Relaxed structures from a DFT study of these cases:
- Cu on In's site with added H near the interface of amorphous HfO2 on amorphous In2O3
- Cu on In's site near the interface of amorphous HfO2 on amorphous In2O3

They can include metastable forms and reference structures, such as a clean host or a free molecule. Learned potentials proposed many of the starting structures, and made any amorphous part.

A periodic cell (CuHf40In51O158, charge -1, net moment 1 μB), relaxed in HSE06:
250
Lattice="11 0 0 0 11 0 0 0 26.2338" pbc="T T T"
O 10.905 9.526 0.046
Hf 7.723 8.202 0.207
O 5.915 9.509 0.189
O 9.546 7.174 0.257
O 0.067 4.581 0.392
Hf 5.552 5.582 0.351
In 9.882 0.282 0.623
O 1.087 0.851 0.602
In 1.842 5.743 0.598
O 3.902 6.569 0.629
O 7.782 0.896 0.743
O 2.758 3.71 1.015
O 2.859 9.679 1.162
In 5.777 0.365 1.373
In 0.803 2.939 1.445
O 3.822 1.307 1.614
In 4.448 8.385 1.605
O 6.498 7.239 1.684
O 8.678 9.304 1.695
O 9.927 2.005 1.933
In 10.71 8.308 1.938
In 7.956 2.888 2.052
O 5.635 4.614 2.098
O 1.477 7.206 2.136
In 2.15 0.149 2.479
O 6.162 1.976 2.686
In 4.249 3.091 2.705
O 1.013 4.705 2.924
O 8.332 4.789 2.876
O 5.545 9.971 2.989
O 0.262 10.107 3.06
O 1.371 1.935 3.294
In 7.433 9.127 3.309
In 6.6 5.893 3.459
O 4.24 7.483 3.521
In 10.172 5.283 3.658
In 2.371 6.429 3.829
O 10.081 7.392 3.797
In 10.292 1.514 3.955
O 8.272 2.133 4.174
O 3.53 4.504 4.17
O 7.227 7.536 4.523
O 2.669 10.516 4.497
In 6.354 0.973 4.624
O 4.35 2.022 4.644
In 1.651 3.574 4.658
O 7.929 10.509 4.736
O 10.52 3.438 4.874
In 4.214 8.996 4.979
In 0.817 9.555 5.025
O 6.42 4.934 5.399
O 2.258 8.016 5.388
O 10.73 0.45 5.647
O 1.327 5.55 5.585
In 8.274 3.533 5.71
O 9.209 5.415 5.692
In 9.007 7.446 5.682
In 4.793 3.652 5.865
O 5.07 10.696 5.982
In 3.223 0.83 6.106
O 6.63 2.351 6.311
O 1.864 2.467 6.395
O 10.361 8.883 6.438
In 9.025 10.555 6.517
O 4.723 7.895 6.765
In 10.805 4.78 6.964
In 2.603 6.646 7.044
In 6.052 6.208 7.123
O 4.174 5.143 7.218
O 7.616 7.709 7.247
O 9.637 2.991 7.439
In 0.363 1.526 7.529
O 1.857 10.834 7.543
O 4.222 2.248 7.576
O 7.372 10.641 7.669
In 5.995 1.206 7.95
In 5.943 9.118 8.015
O 1.583 4.891 8.147
O 10.211 6.435 8.127
O 10.107 0.045 8.358
O 7.352 4.909 8.538
O 1.724 7.604 8.643
In 0.334 9.158 8.572
In 3.052 3.582 8.665
O 4.662 10.707 8.92
In 8.449 6.956 9.04
O 5.983 7.103 9.174
O 1.534 2.128 9.351
In 8.554 3.279 9.369
In 2.647 0.274 9.485
O 7.16 1.613 9.605
In 0.629 5.947 9.684
O 9.535 8.782 9.686
O 10.255 4.306 9.909
In 8.615 10.833 9.901
O 6.836 9.575 9.993
O 4.285 4.323 10.146
In 6.132 5.23 10.281
O 1.371 9.897 10.342
O 9.447 1.727 10.845
Cu 6.104 8.025 10.867
In 5.488 10.953 10.917
In 0.261 2.927 11.084
O 8.062 6.731 11.117
O 3.676 0.915 11.187
O 7.517 4.025 11.32
O 1.58 4.663 11.263
O 0.258 7.147 11.33
O 5.191 6.55 11.817
In 9.483 8.2 11.794
In 3.505 5.119 11.933
In 1.686 8.66 11.933
O 8.743 10.15 12.112
In 7.915 2.208 12.297
O 5.562 9.178 12.263
O 6.496 0.77 12.475
O 2.611 6.896 12.615
O 1.108 1.915 12.739
In 3.217 1.959 12.877
O 10.165 4.095 12.914
In 8.352 5.303 12.868
O 4.41 3.602 13.047
In 0.541 5.743 12.986
O 0.108 9.095 13.296
O 3.134 9.304 13.33
Hf 4.491 7.743 13.41
O 9.587 6.927 13.492
In 7.013 10.025 13.567
In 10.133 10.862 13.636
O 9.295 1.708 13.913
O 7.148 3.222 14.053
O 1.581 4.226 14.198
O 6.914 5.729 14.294
O 4.222 5.913 14.337
Hf 0.192 2.827 14.498
O 3.778 1.011 14.603
O 6.048 8.293 14.662
Hf 5.409 4.24 14.754
O 8.785 9.457 14.769
In 2.328 10.47 14.825
O 0.758 6.508 14.997
O 0.564 0.651 15.051
Hf 10.452 8.011 15.215
O 6.95 0.372 15.254
Hf 8.005 2.283 15.63
O 9.662 3.708 15.649
Hf 2.537 5.621 15.597
O 1.169 9.015 15.749
O 3.615 3.876 15.943
Hf 6.965 6.993 15.953
O 9.007 6.604 16.169
Hf 4.941 0.723 16.315
O 5.953 2.704 16.277
O 3.33 7.241 16.428
O 3.742 10.048 16.42
O 0.994 2.594 16.497
O 9.286 0.909 16.575
O 5.825 5.437 16.557
Hf 8.175 10.193 16.651
O 9.886 9.066 17.016
O 7.062 8.583 17.24
Hf 9.329 4.887 17.272
Hf 2.413 8.679 17.321
Hf 0.193 0.979 17.391
O 1.848 5.131 17.44
O 8.057 3.321 17.481
O 6.369 0.08 17.625
O 3.681 1.337 17.738
Hf 2.626 3.227 17.662
Hf 6.28 4.138 17.984
O 0.805 7.535 18.142
O 1.306 10.45 18.085
O 7.658 5.683 18.315
O 4.427 3.672 18.558
O 10.623 4.571 18.736
O 8.53 10.228 18.83
O 1.49 1.809 18.919
O 10.083 1.624 19.026
Hf 10.278 8.707 19
Hf 6.519 9.757 19.1
O 3.185 9.114 19.23
Hf 1.286 5.904 19.336
Hf 2.907 0.233 19.4
O 5.865 7.931 19.475
O 2.147 3.965 19.68
O 3.211 6.303 19.702
O 9.054 7.391 19.829
O 4.948 10.772 19.947
Hf 0.227 3.05 20.113
O 6.177 4.536 20.117
Hf 7.185 6.483 20.207
Hf 8.96 0.63 20.424
O 10.548 10.091 20.425
Hf 4.113 3.784 20.532
O 7.227 1.861 20.614
O 0.483 7.62 20.62
Hf 4.056 7.764 20.561
O 3.7 1.798 20.767
O 7.203 10.308 21.032
O 0.301 5.04 21.163
O 1.996 10.836 21.239
O 9.607 2.545 21.32
O 8.475 5.232 21.294
Hf 5.641 0.857 21.534
O 5.506 6.707 21.554
Hf 7.463 3.573 21.816
Hf 0.903 9.223 21.843
Hf 9.918 6.647 21.853
O 1.114 2.586 21.981
O 3.22 4.778 22.03
O 7.856 7.65 22.017
O 2.801 8.151 22.091
O 5.392 2.928 22.155
O 9.268 0.228 22.392
O 10.044 8.617 22.691
O 4.283 0.042 22.76
Hf 2.499 1.167 22.832
Hf 8.05 9.629 22.889
Hf 1.328 4.539 23.006
O 6.493 4.837 23.216
O 0.693 6.561 23.182
Hf 10.246 1.867 23.262
Hf 6.512 6.854 23.385
O 6.802 0.353 23.537
O 8.213 2.798 23.486
Hf 4.469 4.447 23.643
O 6.168 8.885 23.601
O 0.815 0.646 23.719
O 3.041 2.874 23.86
O 9.276 6.333 23.91
O 1.19 9.093 23.896
O 10.759 3.738 23.981
O 4.598 6.477 24.037
Hf 2.655 7.361 24.044
O 2.508 5.286 24.516
Hf 5.058 10.352 24.542
Hf 10.498 7.935 24.718
O 8.595 9.059 24.809
O 3.138 0.477 24.906
O 3.56 8.971 24.912
O 9.421 1.186 25.025
Hf 7.493 1.81 25.102
In 9.456 4.817 25.367
O 6.908 6.6 25.443
O 5.002 3.959 25.543
O 5.524 1.185 25.6
O 1.311 7.406 25.634
Hf 1.854 10.095 25.646
In 3.594 2.284 25.902
O 7.932 3.598 26.181

A periodic cell (CuHf40In51O158, charge -1, net moment 1 μB), relaxed in HSE06:
250
Lattice="11 0 0 0 11 0 0 0 26.2338" pbc="T T T"
O 10.894 9.523 0.048
O 9.533 7.158 0.244
Hf 7.711 8.2 0.204
O 5.907 9.508 0.187
Hf 5.545 5.577 0.348
O 0.059 4.587 0.409
In 9.875 0.283 0.623
O 1.082 0.85 0.605
In 1.836 5.748 0.608
O 3.896 6.568 0.628
O 7.774 0.894 0.747
O 2.754 3.712 1.015
O 2.853 9.681 1.161
In 5.77 0.365 1.375
In 0.802 2.94 1.448
O 3.818 1.31 1.616
In 4.439 8.384 1.605
O 6.492 7.236 1.68
O 8.677 9.293 1.689
O 9.926 2.005 1.929
In 10.713 8.311 1.935
In 7.955 2.891 2.055
O 5.636 4.611 2.095
O 1.483 7.218 2.143
In 2.149 0.152 2.479
O 6.161 1.975 2.687
In 4.247 3.091 2.706
O 1.03 4.719 2.935
O 8.337 4.795 2.874
O 5.54 9.964 2.983
O 0.259 10.114 3.063
O 1.377 1.941 3.297
In 7.431 9.13 3.304
In 6.603 5.895 3.45
O 4.244 7.481 3.523
In 10.178 5.277 3.658
In 2.375 6.43 3.838
O 10.085 7.386 3.785
In 10.294 1.506 3.949
O 8.277 2.14 4.17
O 3.538 4.505 4.174
O 7.228 7.538 4.517
O 2.673 10.521 4.496
In 6.369 0.98 4.623
O 4.358 2.027 4.642
In 1.654 3.577 4.668
O 7.949 10.517 4.718
O 10.523 3.433 4.857
In 4.225 8.999 4.977
In 0.828 9.559 5.024
O 6.444 4.937 5.388
O 2.269 8.019 5.391
O 10.744 0.457 5.648
O 1.349 5.546 5.612
In 8.306 3.537 5.715
O 9.243 5.423 5.711
In 9.017 7.452 5.659
In 4.819 3.655 5.854
O 5.079 10.699 5.965
In 3.238 0.835 6.103
O 6.656 2.356 6.306
O 1.885 2.489 6.42
O 10.37 8.884 6.428
In 9.034 10.554 6.51
O 4.736 7.893 6.769
In 10.835 4.806 7.003
In 6.082 6.209 7.108
In 2.636 6.661 7.059
O 4.204 5.139 7.214
O 7.644 7.705 7.237
O 9.678 3.005 7.442
In 0.377 1.528 7.53
O 1.873 10.844 7.543
O 4.252 2.234 7.561
O 7.371 10.619 7.644
In 6.024 1.198 7.939
In 5.956 9.099 8.037
O 1.623 4.922 8.187
O 10.265 6.448 8.168
O 10.11 0.055 8.346
O 7.392 4.89 8.508
In 3.066 3.565 8.621
O 1.747 7.633 8.644
In 0.354 9.175 8.562
O 4.684 10.71 8.925
In 8.486 6.964 9.025
O 6.017 7.082 9.168
O 1.562 2.13 9.363
In 8.599 3.279 9.375
In 2.665 0.269 9.49
O 7.204 1.603 9.581
In 0.691 5.975 9.732
O 9.581 8.79 9.689
O 10.319 4.303 9.907
In 8.642 10.832 9.911
O 6.87 9.55 9.985
O 4.279 4.283 10.131
In 6.129 5.176 10.214
O 1.344 9.94 10.347
O 9.474 1.722 10.852
Cu 6.238 7.968 10.898
In 5.518 10.94 10.911
In 0.284 2.911 11.088
O 8.179 6.749 11.09
O 3.674 0.842 11.231
O 7.529 4.014 11.283
O 1.578 4.679 11.392
O 0.331 7.127 11.417
In 9.555 8.214 11.796
In 3.556 5.148 11.903
O 5.545 6.4 11.905
O 3.105 7.157 11.918
In 1.75 8.684 11.909
O 8.772 10.146 12.104
O 5.607 9.182 12.235
In 7.947 2.235 12.309
O 6.545 0.764 12.449
O 1.081 1.903 12.764
In 8.236 5.362 12.824
In 3.193 1.937 12.884
O 10.03 4.045 12.912
In 0.382 5.645 13.005
O 4.365 3.588 13.051
Hf 4.575 7.727 13.313
O 0.144 9.111 13.287
O 3.129 9.187 13.448
O 9.535 6.933 13.51
In 7.046 10.03 13.566
In 10.162 10.876 13.601
O 9.262 1.684 13.946
O 7.08 3.19 14.052
O 4.06 5.924 14.215
O 1.448 4.222 14.283
O 6.89 5.684 14.363
Hf 0.132 2.783 14.545
O 3.758 0.984 14.61
O 6.132 8.268 14.641
Hf 5.361 4.239 14.745
O 0.866 6.638 14.805
O 8.825 9.489 14.772
In 2.322 10.435 14.854
O 0.554 0.627 15.068
Hf 10.445 8.04 15.206
O 6.925 0.365 15.259
Hf 7.953 2.284 15.638
Hf 2.491 5.637 15.607
O 9.615 3.701 15.67
O 1.151 9.014 15.804
O 3.563 3.89 15.935
Hf 6.973 6.984 15.993
O 9.045 6.609 16.179
Hf 4.911 0.713 16.328
O 5.896 2.718 16.269
O 0.937 2.563 16.527
O 5.727 5.468 16.537
O 3.309 7.187 16.527
O 3.736 10.03 16.465
O 9.252 0.928 16.597
Hf 8.163 10.204 16.653
O 9.875 9.089 17.025
Hf 9.292 4.88 17.288
O 7.047 8.596 17.251
Hf 0.156 0.946 17.422
O 1.738 5.108 17.423
Hf 2.405 8.664 17.361
O 7.99 3.338 17.489
O 6.357 0.1 17.631
O 3.636 1.34 17.731
Hf 2.573 3.223 17.659
Hf 6.211 4.167 17.956
O 0.773 7.525 18.147
O 1.279 10.429 18.132
O 7.59 5.734 18.248
O 4.376 3.674 18.551
O 10.561 4.563 18.769
O 8.508 10.231 18.838
O 1.458 1.799 18.936
O 10.053 1.619 19.043
Hf 10.257 8.707 19.004
Hf 6.497 9.766 19.101
Hf 1.245 5.896 19.34
O 3.165 9.111 19.267
Hf 2.88 0.235 19.413
O 5.836 7.942 19.483
O 2.108 3.963 19.674
O 3.176 6.29 19.697
O 9.031 7.38 19.816
O 4.928 10.796 19.934
Hf 0.196 3.044 20.126
O 6.151 4.545 20.086
Hf 7.158 6.486 20.192
Hf 8.932 0.627 20.438
O 10.521 10.085 20.437
Hf 4.083 3.792 20.527
O 7.207 1.862 20.623
O 0.458 7.614 20.624
Hf 4.03 7.742 20.569
O 3.668 1.806 20.773
O 7.176 10.312 21.038
O 0.275 5.039 21.176
O 9.579 2.549 21.332
O 8.443 5.235 21.281
O 1.972 10.837 21.253
Hf 5.613 0.866 21.528
O 5.492 6.69 21.549
Hf 7.445 3.573 21.818
Hf 0.882 9.218 21.845
Hf 9.89 6.646 21.854
O 1.087 2.587 21.995
O 3.192 4.779 22.028
O 7.835 7.655 22.006
O 5.369 2.941 22.141
O 2.78 8.14 22.096
O 9.251 0.229 22.403
O 10.024 8.615 22.693
O 4.268 0.045 22.761
Hf 2.478 1.168 22.842
Hf 8.029 9.631 22.893
Hf 1.303 4.542 23.016
O 6.478 4.833 23.22
O 0.665 6.563 23.196
Hf 10.227 1.873 23.272
Hf 6.504 6.849 23.381
O 6.787 0.35 23.548
O 8.189 2.795 23.487
Hf 4.45 4.451 23.639
O 6.153 8.88 23.602
O 0.798 0.654 23.74
O 3.027 2.876 23.863
O 9.244 6.333 23.901
O 1.174 9.096 23.897
O 10.736 3.745 23.996
O 4.585 6.479 24.031
Hf 2.643 7.363 24.049
O 2.495 5.288 24.518
Hf 5.048 10.354 24.543
Hf 10.485 7.932 24.714
O 8.584 9.059 24.809
O 3.128 0.478 24.908
O 3.548 8.972 24.912
O 9.406 1.191 25.031
Hf 7.479 1.815 25.109
In 9.443 4.839 25.389
O 6.896 6.598 25.44
O 4.992 3.958 25.537
O 5.513 1.187 25.605
O 1.3 7.409 25.639
Hf 1.842 10.096 25.647
In 3.587 2.285 25.903
O 7.921 3.604 26.187

A periodic cell (CuHf40In51O158, charge +3, net moment 1 μB), relaxed in HSE06:
250
Lattice="11 0 0 0 11 0 0 0 26.2338" pbc="T T T"
O 10.901 9.506 0.05
Hf 5.359 5.542 0.171
O 9.514 7.23 0.339
Hf 7.731 8.224 0.277
O 5.824 9.517 0.27
O 10.963 4.545 0.386
In 9.829 0.238 0.613
O 1.094 0.848 0.562
O 3.758 6.569 0.629
O 7.738 0.878 0.724
In 1.686 5.729 0.768
O 2.714 3.711 0.978
O 2.794 9.697 1.16
In 5.747 0.401 1.392
In 0.769 2.892 1.37
In 4.359 8.377 1.495
O 3.797 1.319 1.593
O 8.665 9.424 1.744
O 9.933 1.964 1.872
O 6.548 7.489 1.873
In 7.971 2.826 1.971
O 5.549 4.741 1.981
In 10.652 8.409 1.97
O 1.375 7.283 2.228
In 2.154 0.182 2.471
O 6.121 2.11 2.618
In 4.228 3.142 2.642
O 0.969 4.756 2.854
O 8.255 4.637 3.111
O 0.232 10.209 3.133
O 5.655 10.243 3.226
O 1.354 1.967 3.28
In 6.549 5.936 3.356
In 7.396 9.074 3.364
O 4.197 7.611 3.474
In 10.156 5.375 3.625
O 9.818 7.447 3.721
In 2.384 6.496 3.836
In 10.319 1.42 3.9
O 8.284 1.895 4.034
O 3.473 4.537 4.122
In 6.365 0.927 4.543
O 2.698 10.571 4.52
O 4.354 2.017 4.601
In 1.576 3.619 4.606
O 7.016 7.499 4.674
O 10.407 3.462 4.783
In 4.216 9.078 4.959
O 7.877 10.313 4.997
In 0.835 9.639 5.081
In 8.213 3.607 5.275
O 6.356 4.945 5.274
O 2.259 8.066 5.4
O 1.225 5.605 5.516
O 10.739 0.488 5.7
O 9.129 5.511 5.723
In 8.919 7.568 5.658
In 4.764 3.69 5.775
In 3.267 0.911 6.091
O 5.129 10.695 6.147
O 6.711 2.365 6.15
O 1.899 2.585 6.394
O 10.371 8.89 6.473
In 9.024 10.607 6.65
In 6.028 6.42 6.766
O 4.668 8.006 6.842
In 10.743 4.877 6.92
In 2.563 6.678 7.01
O 4.149 5.237 7.106
O 7.538 8.083 7.26
In 0.427 1.576 7.506
O 4.261 2.343 7.48
O 9.849 3.046 7.51
O 1.964 10.915 7.547
In 5.877 9.449 7.843
In 6.082 1.47 7.95
O 1.538 4.989 8.118
O 7.532 10.92 8.18
O 10.087 6.356 8.285
O 10.232 0.053 8.376
In 2.984 3.625 8.489
In 0.413 9.237 8.509
O 6.838 5.81 8.609
O 1.689 7.642 8.612
In 8.374 7.218 8.976
O 4.818 10.97 9.018
O 6.957 2.816 9.173
O 1.593 2.173 9.391
In 8.916 3.317 9.371
In 2.723 0.357 9.5
In 0.68 6.024 9.709
O 9.616 8.803 9.727
O 6.488 9.014 9.931
In 6.075 4.5 10.018
In 8.827 10.797 9.988
O 10.442 4.371 10.146
O 4.091 4.119 10.16
O 1.34 10.009 10.291
O 4.272 8.006 10.505
O 9.414 1.703 10.71
Cu 6.072 7.54 10.885
O 7.832 7.106 11.102
O 3.331 7.361 11.076
In 5.361 10.534 11.073
In 0.461 2.904 11.172
O 7.724 4.105 11.327
O 3.611 0.578 11.377
O 0.427 7.16 11.442
O 1.692 4.822 11.497
O 5.668 5.96 11.635
In 9.592 8.166 11.817
In 1.675 8.806 11.866
O 6.761 0.69 12.045
In 3.675 5.176 11.996
O 8.851 10.099 12.06
In 8.075 2.311 12.33
In 7.732 5.614 12.727
O 5.522 9.091 12.696
O 1.202 1.744 12.766
In 3.288 1.924 12.863
O 10.24 3.686 12.876
In 0.243 5.511 12.979
O 4.457 3.567 13.1
O 9.429 6.716 13.34
O 0.083 9.003 13.31
O 2.941 9.117 13.408
In 7.127 10.07 13.48
In 10.142 10.769 13.67
O 9.251 1.558 13.944
O 3.824 6.153 13.951
O 7.098 3.097 14.075
O 1.494 4.122 14.266
Hf 0.172 2.675 14.503
O 6.742 5.649 14.49
Hf 4.347 8.107 14.518
O 3.764 0.943 14.591
O 8.815 9.362 14.732
Hf 5.426 4.084 14.835
O 0.753 6.493 14.796
In 2.24 10.485 14.818
O 0.506 0.565 15.091
O 6.213 8.206 15.113
O 6.958 0.289 15.191
Hf 10.45 7.962 15.233
Hf 2.439 5.499 15.493
Hf 8.014 2.163 15.647
O 9.659 3.565 15.65
O 1.165 8.93 15.756
O 3.595 3.833 15.875
O 3.893 9.724 16.011
O 9.113 6.465 16.175
O 3.372 7.238 16.185
Hf 4.958 0.601 16.251
O 5.934 2.562 16.276
Hf 7.066 6.789 16.289
O 0.976 2.483 16.538
O 9.252 0.768 16.593
O 5.691 5.296 16.649
Hf 8.139 10.055 16.631
O 9.902 8.988 17.008
Hf 9.36 4.73 17.277
Hf 0.186 0.873 17.427
O 1.85 5.082 17.375
Hf 2.356 8.561 17.358
O 8.041 3.207 17.493
O 7.252 8.398 17.489
O 6.325 10.838 17.539
O 3.627 1.114 17.604
Hf 2.61 3.137 17.637
Hf 6.271 4.005 18.03
O 1.431 10.365 17.968
O 0.818 7.462 18.121
O 7.632 5.627 18.222
O 4.44 3.397 18.54
O 10.646 4.472 18.724
O 8.538 10.184 18.824
O 1.519 1.696 18.93
O 10.094 1.549 19.024
Hf 10.21 8.601 19.019
Hf 6.545 9.646 19.139
O 3.239 9.027 19.175
Hf 1.282 5.811 19.349
Hf 2.937 0.133 19.419
O 5.829 7.846 19.538
O 2.16 3.888 19.612
O 3.199 6.265 19.635
O 9.005 7.295 19.843
O 4.975 10.724 19.919
Hf 0.243 2.948 20.123
O 6.137 4.487 20.087
Hf 7.14 6.41 20.263
Hf 8.958 0.558 20.424
O 10.561 9.996 20.39
Hf 4.114 3.644 20.511
O 7.228 1.784 20.59
O 0.45 7.521 20.603
Hf 4.038 7.658 20.616
O 3.672 1.684 20.792
O 7.21 10.225 21.043
O 0.32 4.946 21.133
O 2.002 10.694 21.227
O 9.608 2.457 21.316
O 8.467 5.136 21.274
Hf 5.659 0.761 21.548
O 5.476 6.631 21.641
Hf 7.479 3.478 21.822
O 3.222 4.694 21.948
Hf 9.893 6.557 21.871
Hf 0.882 9.117 21.863
O 1.115 2.474 21.958
O 7.831 7.558 22.019
O 5.401 2.849 22.122
O 2.753 8.011 22.132
O 9.278 0.132 22.379
O 10.014 8.528 22.696
O 4.282 10.918 22.734
Hf 2.514 1.071 22.806
Hf 8.041 9.553 22.904
Hf 1.33 4.451 22.98
O 6.511 4.757 23.221
O 0.582 6.439 23.209
Hf 10.253 1.753 23.259
O 6.785 0.29 23.5
O 8.236 2.739 23.483
Hf 6.589 6.761 23.483
Hf 4.456 4.381 23.571
O 0.83 0.524 23.717
O 6.181 8.797 23.661
O 3.021 2.809 23.801
O 9.126 6.277 23.941
O 1.16 8.974 23.929
O 10.774 3.631 23.957
Hf 2.631 7.283 24.125
O 4.671 6.359 24.213
O 2.542 5.22 24.405
Hf 5.041 10.288 24.548
Hf 10.454 7.861 24.758
O 8.582 9.032 24.833
O 3.144 0.433 24.86
O 9.393 1.098 25.001
O 3.532 8.913 24.96
Hf 7.457 1.742 25.079
In 9.422 4.664 25.265
O 4.961 3.847 25.474
O 5.502 1.122 25.567
O 6.875 6.597 25.585
O 1.238 7.256 25.65
Hf 1.81 10.112 25.609
In 3.547 2.24 25.867
O 7.909 3.525 26.145

A periodic cell (CuHf40In51O158, charge -2), relaxed in HSE06:
250
Lattice="11 0 0 0 11 0 0 0 26.2338" pbc="T T T"
O 10.898 9.53 0.034
Hf 7.706 8.205 0.206
O 5.92 9.517 0.154
Hf 5.515 5.61 0.33
O 9.538 7.184 0.263
O 0.042 4.576 0.38
In 9.861 0.274 0.641
O 1.067 0.865 0.59
In 1.809 5.742 0.649
O 3.865 6.59 0.632
O 7.766 0.889 0.734
O 2.735 3.717 1.004
O 2.843 9.702 1.147
In 5.76 0.379 1.356
In 0.776 2.936 1.432
O 3.808 1.325 1.601
In 4.424 8.404 1.618
O 6.454 7.251 1.655
O 8.667 9.316 1.678
O 9.893 2.009 1.939
In 10.702 8.319 1.932
In 7.932 2.924 2.049
O 5.626 4.63 2.072
O 1.484 7.247 2.143
In 2.126 0.165 2.471
O 6.151 1.985 2.675
In 4.236 3.119 2.686
O 8.319 4.847 2.81
O 1.002 4.733 2.884
O 5.517 9.963 2.925
O 0.235 10.122 3.038
O 1.342 1.951 3.28
In 7.417 9.188 3.298
In 6.582 5.925 3.438
O 4.233 7.51 3.54
In 10.153 5.285 3.632
In 2.36 6.468 3.842
O 10.101 7.396 3.786
In 10.245 1.555 3.971
O 3.516 4.554 4.137
O 8.242 2.239 4.184
O 7.241 7.573 4.473
O 2.624 10.543 4.48
In 6.339 1.028 4.633
O 4.311 2.091 4.617
In 1.657 3.596 4.627
O 7.961 10.606 4.658
O 10.538 3.476 4.853
In 4.192 9.021 5.005
In 0.788 9.587 5.014
O 6.402 4.987 5.386
O 2.235 8.051 5.394
O 10.686 0.473 5.646
O 1.343 5.57 5.576
In 9.011 7.461 5.647
O 9.204 5.432 5.662
In 8.23 3.585 5.761
In 4.778 3.691 5.855
O 5.019 10.763 5.874
In 3.194 0.865 6.08
O 6.584 2.401 6.314
O 1.833 2.486 6.376
O 10.348 8.907 6.424
In 8.979 10.552 6.515
O 4.693 7.937 6.789
In 10.819 4.795 6.927
In 2.614 6.68 7.048
In 6.037 6.255 7.126
O 4.162 5.161 7.206
O 7.639 7.749 7.191
O 9.642 3.029 7.423
In 0.337 1.539 7.521
O 7.244 10.632 7.508
O 1.823 10.845 7.535
O 4.192 2.234 7.564
In 5.976 1.213 7.963
O 1.581 4.902 8.14
O 10.21 6.429 8.103
In 5.959 9.082 8.163
O 10.067 0.061 8.348
O 7.361 4.94 8.522
O 1.715 7.616 8.644
In 0.332 9.175 8.563
In 3.045 3.586 8.653
O 4.641 10.695 8.923
In 8.441 6.992 8.99
O 6.041 7.134 9.124
O 1.518 2.128 9.345
In 8.54 3.343 9.366
In 2.639 0.281 9.475
O 7.231 1.682 9.518
In 0.611 5.952 9.67
O 9.565 8.768 9.687
O 10.254 4.318 9.928
O 6.941 9.729 9.994
In 8.659 10.909 9.953
O 4.312 4.285 10.108
In 6.117 5.329 10.275
O 1.371 9.9 10.346
O 9.458 1.753 10.879
In 5.454 10.862 10.941
In 0.26 2.926 11.09
O 8.151 6.675 11.091
O 3.669 0.892 11.195
O 7.504 4.046 11.329
O 1.578 4.642 11.253
O 0.288 7.14 11.332
Cu 6.84 8.038 11.352
In 9.546 8.231 11.805
In 3.504 5.052 11.898
O 5.156 6.379 11.861
In 1.721 8.64 11.922
O 8.839 10.204 12.126
O 5.561 9.155 12.232
In 7.896 2.216 12.294
O 6.511 0.747 12.453
O 2.616 6.853 12.628
O 1.098 1.896 12.754
In 3.209 1.92 12.89
O 10.188 4.098 12.93
In 8.375 5.285 12.877
In 0.575 5.74 12.992
O 4.375 3.575 13.095
Hf 4.541 7.679 13.317
O 0.151 9.087 13.314
O 3.165 9.271 13.305
O 9.612 6.922 13.488
In 7.038 10.003 13.545
In 10.177 10.876 13.646
O 9.301 1.715 13.93
O 7.14 3.209 14.061
O 1.588 4.214 14.218
O 6.93 5.715 14.293
O 4.246 5.943 14.428
Hf 0.196 2.826 14.509
O 3.78 0.97 14.61
O 6.058 8.282 14.64
Hf 5.402 4.237 14.762
O 8.803 9.447 14.769
In 2.352 10.409 14.814
O 0.77 6.497 15.015
O 0.592 0.624 15.074
O 6.957 0.353 15.249
Hf 10.463 7.999 15.216
Hf 8.008 2.268 15.627
Hf 2.551 5.621 15.622
O 9.663 3.705 15.657
O 1.194 8.982 15.766
Hf 6.957 6.99 15.927
O 3.616 3.868 15.962
O 9.003 6.598 16.174
Hf 4.946 0.701 16.315
O 5.949 2.684 16.282
O 3.754 10.015 16.437
O 0.989 2.578 16.509
O 9.29 0.893 16.578
O 5.858 5.418 16.571
O 3.337 7.171 16.586
Hf 8.18 10.178 16.642
O 9.899 9.062 17.018
O 7.064 8.569 17.242
Hf 9.326 4.879 17.278
Hf 0.198 0.951 17.387
Hf 2.424 8.663 17.352
O 8.061 3.302 17.483
O 1.824 5.095 17.451
O 6.378 0.068 17.623
O 3.677 1.312 17.736
Hf 2.624 3.207 17.666
Hf 6.287 4.114 17.991
O 1.296 10.424 18.116
O 0.797 7.516 18.155
O 7.672 5.65 18.346
O 4.43 3.646 18.565
O 10.613 4.552 18.748
O 8.532 10.211 18.831
O 1.491 1.788 18.924
O 10.085 1.603 19.026
Hf 10.282 8.697 19.002
Hf 6.521 9.74 19.094
Hf 1.286 5.882 19.335
O 3.184 9.1 19.265
Hf 2.907 0.22 19.409
O 5.864 7.916 19.49
O 2.146 3.941 19.686
O 3.209 6.275 19.722
O 9.058 7.377 19.834
O 4.955 10.77 19.937
Hf 0.225 3.031 20.111
O 6.172 4.521 20.127
Hf 7.187 6.468 20.211
Hf 8.961 0.613 20.422
O 10.543 10.076 20.436
Hf 4.112 3.77 20.534
O 7.227 1.848 20.612
O 0.485 7.607 20.63
Hf 4.054 7.737 20.579
O 3.692 1.783 20.776
O 7.203 10.294 21.028
O 0.303 5.026 21.165
O 1.991 10.82 21.247
O 9.606 2.528 21.32
O 8.474 5.218 21.304
Hf 5.643 0.841 21.534
O 5.505 6.684 21.57
Hf 7.461 3.558 21.816
Hf 9.92 6.635 21.853
Hf 0.903 9.206 21.851
O 1.109 2.567 21.984
O 3.221 4.766 22.029
O 7.856 7.639 22.014
O 2.801 8.126 22.111
O 5.393 2.91 22.157
O 9.265 0.215 22.394
O 10.041 8.605 22.695
O 4.279 0.025 22.751
Hf 2.502 1.155 22.829
Hf 8.045 9.616 22.884
Hf 1.327 4.526 23.006
O 6.494 4.821 23.221
O 0.679 6.543 23.189
Hf 10.246 1.849 23.263
Hf 6.527 6.838 23.391
O 6.797 0.339 23.527
O 8.216 2.783 23.483
Hf 4.466 4.441 23.643
O 6.159 8.87 23.586
O 0.819 0.626 23.725
O 3.034 2.869 23.854
O 9.254 6.324 23.908
O 1.184 9.072 23.905
O 10.755 3.723 23.976
O 4.612 6.464 24.076
Hf 2.649 7.346 24.068
O 2.512 5.274 24.503
Hf 5.055 10.338 24.54
Hf 10.488 7.923 24.726
O 8.582 9.047 24.801
O 3.137 0.479 24.895
O 3.547 8.97 24.916
O 9.42 1.169 25.026
Hf 7.49 1.795 25.098
In 9.438 4.8 25.35
O 6.917 6.587 25.443
O 4.988 3.958 25.545
O 5.515 1.187 25.582
O 1.289 7.373 25.64
Hf 1.838 10.112 25.631
In 3.583 2.289 25.895
O 7.927 3.579 26.166
